Relaxed structures from a DFT study of the reaction O-InMe2* + tBuOH → O-InMe(OtBu)* + CH4 (co-reactant's ligand exchange; following O-H* + InMe3 → O-InMe2* + CH4; the grafted In is bonded to one O and one OH of the surface) on α-cristobalite SiO2(101) with 4.9 single silanols per nm²

They can include metastable forms, forms that only their symmetry keeps from distorting, and reference structures, such as a clean host or a free molecule. Many lattices were held, and may come from another functional. Learned potentials proposed many of the starting structures, and made any amorphous part.

A slab (5 C, 27 H, 1 In, 65 O and 32 Si atoms), relaxed in r2SCAN+rVV10 with the first 40 atoms held:
130
Lattice="12.8567 0 0 -2.0524 12.6918 0 0 0 25" pbc="T T F"
H 7.08 2.814 6
H 3.353 5.987 6
H -0.375 9.16 6
H 8.755 12.333 6
H 1.73 0.184 6.474
H 10.859 3.357 6.474
H 7.132 6.53 6.474
H 3.405 9.703 6.474
O 5.86 1.102 7.332
O 2.133 4.275 7.332
O 11.262 7.448 7.332
O 7.535 10.621 7.332
Si 6.589 2.542 7.355
Si 2.862 5.715 7.355
Si -0.866 8.888 7.355
Si 8.264 12.061 7.355
Si 2.254 0.294 7.843
O 9.266 0.518 7.774
Si 11.383 3.467 7.843
O 5.539 3.691 7.774
Si 7.656 6.64 7.843
O 1.812 6.864 7.774
Si 3.929 9.813 7.843
O 10.942 10.037 7.774
O 0 2.816 7.898
O 9.129 5.989 7.898
O 5.402 9.162 7.898
O 1.675 12.335 7.898
Si 5.232 0.017 8.345
O 2.383 1.84 8.29
Si 1.505 3.19 8.345
O 11.512 5.013 8.29
Si 10.634 6.363 8.345
O 7.785 8.186 8.29
Si 6.907 9.536 8.345
O 4.058 11.358 8.29
O 7.806 2.577 8.414
O 4.078 5.75 8.414
O 0.351 8.923 8.414
O 9.48 12.096 8.414
Si 9.109 1.72 8.854
O 10.408 2.678 8.867
Si 5.378 4.894 8.855
O 6.681 5.849 8.865
Si 1.651 8.066 8.855
O 2.956 9.019 8.865
Si 10.777 11.236 8.853
O -0.775 12.191 8.866
O 5.227 0.643 9.838
O 1.522 3.839 9.818
O 10.653 7.002 9.825
O 6.954 10.179 9.82
O 10.545 10.652 10.339
O 8.937 1.148 10.36
O 5.192 4.34 10.363
O 1.459 7.494 10.354
O 0.076 2.164 11.235
O 9.184 5.338 11.234
O 5.453 8.514 11.198
Si 6.257 9.919 11.239
Si 4.542 0.415 11.286
Si 0.85 3.589 11.258
Si 9.973 6.755 11.26
O 1.698 11.7 11.269
O 5.235 11.133 11.548
O 3.579 1.658 11.642
O -0.183 4.794 11.578
O 8.947 7.961 11.588
Si 9.409 1.364 11.896
Si 5.644 4.556 11.904
Si 1.909 7.724 11.894
Si 11.049 10.847 11.868
O -0.351 10.201 12.062
O 10.878 0.775 12.184
O 7.115 3.948 12.171
O 3.387 7.117 12.154
O -1.678 12.413 12.239
O 9.481 2.926 12.289
O 5.768 6.126 12.288
O 2.03 9.282 12.28
O 5.738 0.409 12.398
Si 12.444 1.12 12.387
O 2.003 3.633 12.382
Si 8.665 4.315 12.388
O 11.123 6.772 12.398
Si 4.931 7.502 12.361
O 7.388 9.939 12.397
Si 1.167 10.659 12.421
Si -0.403 5.91 12.734
Si 8.721 9.079 12.74
Si 5.023 12.263 12.676
O 8.347 0.548 12.821
Si 3.317 2.777 12.799
O 0.861 6.913 12.829
O 9.983 10.081 12.829
O 4.591 3.788 12.853
O -0.129 1.792 13.843
O 8.915 5.015 13.844
O 5.182 8.256 13.8
O 1.326 11.316 13.854
H 0.796 1.764 14.144
O -0.748 5.175 14.149
H 6.088 8.171 14.138
H 5.074 10.528 14.108
O 4.751 11.447 14.107
O 2.948 2.134 14.221
H 9.831 4.979 14.159
O 8.363 8.346 14.153
H -0.347 4.311 14.306
H 8.718 7.458 14.287
H 3.618 1.579 14.741
H 6.041 2.85 14.776
H 7.184 1.52 15.043
In 2.722 11.453 15.318
C 6.542 2.252 15.541
O 4.649 0.765 15.587
H 3.328 8.9 15.874
H 7.183 2.915 16.131
C 5.512 1.554 16.426
H 4.112 3.201 16.407
C 3.175 9.759 16.529
H 4.816 12.63 16.938
C 4.636 2.58 17.138
H 4.08 9.948 17.106
H 2.349 9.553 17.21
C 6.211 0.657 17.442
H 3.889 2.079 17.759
H 5.241 3.231 17.775
H 5.479 0.111 18.045
H 6.835 1.246 18.119

A slab (5 C, 27 H, 1 In, 65 O and 32 Si atoms), relaxed in r2SCAN+rVV10 with the first 40 atoms held:
130
Lattice="12.8567 0 0 -2.0524 12.6918 0 0 0 25" pbc="T T F"
H 7.08 2.814 6
H 3.353 5.987 6
H -0.375 9.16 6
H 8.755 12.333 6
H 1.73 0.184 6.474
H 10.859 3.357 6.474
H 7.132 6.53 6.474
H 3.405 9.703 6.474
O 5.86 1.102 7.332
O 2.133 4.275 7.332
O 11.262 7.448 7.332
O 7.535 10.621 7.332
Si 6.589 2.542 7.355
Si 2.862 5.715 7.355
Si -0.866 8.888 7.355
Si 8.264 12.061 7.355
Si 2.254 0.294 7.843
O 9.266 0.518 7.774
Si 11.383 3.467 7.843
O 5.539 3.691 7.774
Si 7.656 6.64 7.843
O 1.812 6.864 7.774
Si 3.929 9.813 7.843
O 10.942 10.037 7.774
O 0 2.816 7.898
O 9.129 5.989 7.898
O 5.402 9.162 7.898
O 1.675 12.335 7.898
Si 5.232 0.017 8.345
O 2.383 1.84 8.29
Si 1.505 3.19 8.345
O 11.512 5.013 8.29
Si 10.634 6.363 8.345
O 7.785 8.186 8.29
Si 6.907 9.536 8.345
O 4.058 11.358 8.29
O 7.806 2.577 8.414
O 4.078 5.75 8.414
O 0.351 8.923 8.414
O 9.48 12.096 8.414
Si 9.107 1.719 8.856
O 10.407 2.676 8.866
Si 5.379 4.895 8.854
O 6.681 5.85 8.864
Si 1.651 8.067 8.855
O 2.957 9.019 8.865
Si 10.777 11.236 8.853
O -0.776 12.191 8.866
O 5.222 0.648 9.835
O 1.521 3.831 9.823
O 10.652 7.003 9.825
O 6.964 10.181 9.817
O 10.546 10.65 10.34
O 8.929 1.149 10.364
O 5.195 4.345 10.361
O 1.46 7.497 10.355
O 0.055 2.169 11.239
O 9.185 5.339 11.236
O 5.448 8.527 11.19
Si 6.259 9.928 11.232
Si 4.537 0.421 11.284
Si 0.843 3.587 11.261
Si 9.971 6.758 11.26
O 1.687 11.708 11.262
O 5.244 11.149 11.524
O 3.578 1.665 11.644
O -0.179 4.803 11.576
O 8.944 7.963 11.587
Si 9.395 1.364 11.903
Si 5.642 4.569 11.902
Si 1.909 7.734 11.894
Si 11.046 10.849 11.869
O -0.353 10.208 12.071
O 10.863 0.77 12.188
O 7.11 3.958 12.178
O 3.388 7.128 12.157
O -1.687 12.417 12.234
O 9.471 2.927 12.293
O 5.771 6.141 12.283
O 2.029 9.293 12.275
O 5.734 0.406 12.392
Si 12.428 1.119 12.387
O 1.987 3.619 12.396
Si 8.663 4.32 12.392
O 11.123 6.779 12.396
Si 4.932 7.515 12.356
O 7.385 9.943 12.394
Si 1.166 10.67 12.421
Si -0.402 5.918 12.732
Si 8.717 9.082 12.738
Si 5.016 12.257 12.67
O 8.332 0.552 12.834
Si 3.318 2.783 12.803
O 4.574 3.813 12.841
O 0.861 6.923 12.83
O 9.98 10.083 12.829
O -0.146 1.786 13.847
O 8.916 5.021 13.846
O 5.19 8.277 13.792
O 1.337 11.33 13.85
H 5.036 10.471 14.046
O -0.75 5.185 14.148
H 6.1 8.196 14.122
O 4.737 11.398 14.075
H 0.775 1.75 14.153
O 2.983 2.143 14.237
H 9.834 4.986 14.159
O 8.352 8.349 14.151
H -0.337 4.328 14.315
H 8.71 7.463 14.29
H 3.692 1.608 14.723
H 6.683 2.532 14.813
In 2.741 11.479 15.309
H 5.264 3.431 15.371
O 4.83 0.808 15.456
C 6.102 2.81 15.697
H 7.43 0.453 16.067
H 3.771 9.127 16.084
C 5.598 1.56 16.413
H 6.739 3.406 16.357
C 3.05 9.787 16.57
H 2.104 9.256 16.68
C 6.782 0.735 16.902
H 3.819 2.489 17.211
H 4.394 12.517 17.414
H 3.423 10.082 17.549
H 7.382 1.304 17.617
C 4.685 1.931 17.577
H 4.326 1.03 18.084
H 5.21 2.55 18.311

A slab (5 C, 27 H, 1 In, 65 O and 32 Si atoms), relaxed in r2SCAN+rVV10 with the first 40 atoms held:
130
Lattice="12.8567 0 0 -2.0524 12.6918 0 0 0 25" pbc="T T F"
H 7.08 2.814 6
H 3.353 5.987 6
H -0.375 9.16 6
H 8.755 12.333 6
H 1.73 0.184 6.474
H 10.859 3.357 6.474
H 7.132 6.53 6.474
H 3.405 9.703 6.474
O 5.86 1.102 7.332
O 2.133 4.275 7.332
O 11.262 7.448 7.332
O 7.535 10.621 7.332
Si 6.589 2.542 7.355
Si 2.862 5.715 7.355
Si -0.866 8.888 7.355
Si 8.264 12.061 7.355
Si 2.254 0.294 7.843
O 9.266 0.518 7.774
Si 11.383 3.467 7.843
O 5.539 3.691 7.774
Si 7.656 6.64 7.843
O 1.812 6.864 7.774
Si 3.929 9.813 7.843
O 10.942 10.037 7.774
O 0 2.816 7.898
O 9.129 5.989 7.898
O 5.402 9.162 7.898
O 1.675 12.335 7.898
Si 5.232 0.017 8.345
O 2.383 1.84 8.29
Si 1.505 3.19 8.345
O 11.512 5.013 8.29
Si 10.634 6.363 8.345
O 7.785 8.186 8.29
Si 6.907 9.536 8.345
O 4.058 11.358 8.29
O 7.806 2.577 8.414
O 4.078 5.75 8.414
O 0.351 8.923 8.414
O 9.48 12.096 8.414
Si 9.109 1.72 8.854
O 10.408 2.677 8.867
Si 5.379 4.894 8.854
O 6.681 5.849 8.866
Si 1.651 8.066 8.855
O 2.957 9.019 8.866
Si 10.777 11.237 8.853
O -0.775 12.191 8.867
O 5.229 0.646 9.837
O 1.521 3.84 9.818
O 10.654 7.003 9.825
O 6.955 10.18 9.82
O 10.541 10.651 10.338
O 8.937 1.148 10.359
O 5.193 4.338 10.361
O 1.462 7.494 10.354
O 0.071 2.172 11.24
O 9.182 5.345 11.237
O 5.45 8.521 11.201
Si 6.258 9.924 11.24
Si 4.542 0.42 11.285
Si 0.849 3.595 11.259
Si 9.973 6.76 11.26
O 1.695 11.706 11.264
O 5.239 11.142 11.546
O 3.58 1.662 11.642
O -0.178 4.805 11.578
O 8.949 7.968 11.586
Si 9.41 1.368 11.895
Si 5.645 4.558 11.902
Si 1.912 7.73 11.894
Si 11.048 10.85 11.865
O -0.352 10.201 12.053
O 10.877 0.776 12.185
O 7.116 3.949 12.172
O 3.388 7.121 12.161
O -1.677 12.417 12.229
O 9.484 2.931 12.283
O 5.77 6.129 12.281
O 2.033 9.289 12.273
O 5.737 0.411 12.398
Si 12.443 1.122 12.387
O 2.003 3.637 12.383
Si 8.667 4.318 12.389
O 11.122 6.778 12.399
Si 4.934 7.504 12.362
O 7.388 9.944 12.398
Si 1.165 10.663 12.414
Si -0.402 5.919 12.735
Si 8.722 9.085 12.739
Si 5.024 12.269 12.677
O 8.346 0.557 12.823
Si 3.318 2.781 12.799
O 0.861 6.926 12.832
O 9.984 10.087 12.83
O 4.591 3.794 12.852
O -0.13 1.784 13.846
O 8.916 5.012 13.846
O 5.19 8.251 13.804
O 1.319 11.319 13.847
H 0.795 1.759 14.146
H 6.099 8.169 14.135
H 5.086 10.536 14.113
O 4.753 11.45 14.106
O 2.951 2.139 14.223
H 9.833 4.976 14.161
O -0.747 5.185 14.151
O 8.363 8.35 14.151
H -0.33 4.331 14.32
H 8.729 7.468 14.292
H 3.621 1.58 14.738
H 5.996 2.894 14.81
H 7.17 1.585 15.031
In 2.717 11.448 15.309
O 4.656 0.76 15.574
C 6.516 2.287 15.555
H 3.485 8.941 15.857
H 7.145 2.948 16.157
C 5.51 1.542 16.428
H 4.08 3.163 16.469
C 3.151 9.745 16.515
H 4.841 12.626 16.881
H 2.25 9.428 17.041
C 4.618 2.528 17.177
H 3.932 9.982 17.237
C 6.237 0.634 17.412
H 3.884 1.991 17.784
H 5.213 3.169 17.833
H 5.524 0.067 18.018
H 6.867 1.216 18.09

A slab (5 C, 27 H, 1 In, 65 O and 32 Si atoms), relaxed in r2SCAN+rVV10 with the first 40 atoms held:
130
Lattice="12.8567 0 0 -2.0524 12.6918 0 0 0 25" pbc="T T F"
H 7.08 2.814 6
H 3.353 5.987 6
H -0.375 9.16 6
H 8.755 12.333 6
H 1.73 0.184 6.474
H 10.859 3.357 6.474
H 7.132 6.53 6.474
H 3.405 9.703 6.474
O 5.86 1.102 7.332
O 2.133 4.275 7.332
O 11.262 7.448 7.332
O 7.535 10.621 7.332
Si 6.589 2.542 7.355
Si 2.862 5.715 7.355
Si -0.866 8.888 7.355
Si 8.264 12.061 7.355
Si 2.254 0.294 7.843
O 9.266 0.518 7.774
Si 11.383 3.467 7.843
O 5.539 3.691 7.774
Si 7.656 6.64 7.843
O 1.812 6.864 7.774
Si 3.929 9.813 7.843
O 10.942 10.037 7.774
O 0 2.816 7.898
O 9.129 5.989 7.898
O 5.402 9.162 7.898
O 1.675 12.335 7.898
Si 5.232 0.017 8.345
O 2.383 1.84 8.29
Si 1.505 3.19 8.345
O 11.512 5.013 8.29
Si 10.634 6.363 8.345
O 7.785 8.186 8.29
Si 6.907 9.536 8.345
O 4.058 11.358 8.29
O 7.806 2.577 8.414
O 4.078 5.75 8.414
O 0.351 8.923 8.414
O 9.48 12.096 8.414
Si 9.108 1.719 8.856
O 10.408 2.676 8.867
Si 5.379 4.895 8.854
O 6.682 5.85 8.865
Si 1.651 8.067 8.854
O 2.957 9.019 8.865
Si 10.778 11.236 8.854
O -0.776 12.192 8.866
O 5.223 0.646 9.836
O 1.521 3.835 9.82
O 10.653 7.004 9.824
O 6.964 10.18 9.818
O 10.549 10.652 10.341
O 8.932 1.151 10.364
O 5.195 4.347 10.363
O 1.456 7.496 10.353
O 0.06 2.168 11.237
O 9.184 5.34 11.234
O 5.447 8.526 11.193
Si 6.259 9.926 11.234
Si 4.537 0.42 11.285
Si 0.843 3.59 11.259
Si 9.972 6.758 11.259
O 1.688 11.707 11.268
O 5.245 11.149 11.528
O 3.578 1.664 11.644
O -0.184 4.801 11.574
O 8.944 7.962 11.587
Si 9.397 1.367 11.904
Si 5.641 4.569 11.905
Si 1.907 7.73 11.893
Si 11.046 10.85 11.872
O -0.354 10.209 12.079
O 10.865 0.776 12.194
O 7.11 3.959 12.178
O 3.385 7.123 12.152
O -1.688 12.418 12.239
O 9.472 2.93 12.295
O 5.768 6.14 12.29
O 2.027 9.288 12.277
O 5.735 0.407 12.392
Si 12.432 1.123 12.389
O 1.99 3.627 12.39
Si 8.662 4.322 12.391
O 11.122 6.777 12.397
Si 4.928 7.514 12.357
O 7.384 9.94 12.397
Si 1.168 10.667 12.426
Si -0.404 5.915 12.732
Si 8.718 9.08 12.739
Si 5.018 12.261 12.672
O 8.333 0.556 12.835
Si 3.316 2.785 12.8
O 4.578 3.808 12.845
O 0.86 6.919 12.829
O 9.978 10.084 12.829
O -0.139 1.794 13.845
O 8.914 5.026 13.844
O 5.175 8.278 13.793
O 1.344 11.322 13.857
H 5.034 10.476 14.049
H 0.786 1.764 14.146
O -0.749 5.178 14.146
H 6.078 8.191 14.137
O 4.741 11.405 14.079
O 2.967 2.143 14.23
H 9.83 4.989 14.161
O 8.36 8.343 14.151
H -0.348 4.314 14.302
H 8.702 7.448 14.274
H 3.678 1.608 14.715
H 6.543 2.749 14.955
In 2.748 11.494 15.311
O 4.832 0.826 15.434
H 5.034 3.467 15.541
C 5.922 2.906 15.841
H 7.439 0.632 16.029
H 3.027 8.926 16.034
C 5.528 1.564 16.453
H 6.487 3.508 16.558
C 3.132 9.846 16.611
C 6.78 0.807 16.884
H 4.146 9.918 17.004
H 3.675 2.271 17.308
H 4.469 12.533 17.335
H 2.422 9.839 17.438
H 7.34 1.373 17.634
C 4.587 1.765 17.636
H 4.306 0.799 18.069
H 5.055 2.365 18.422
